DFT results

We ran hybrid DFT (HSE06) on Ca4Ti3O10 (I4/mmm) (on the lattice of Ca4Zr3O10) and found that its theoretical E_gap is 3.0 eV.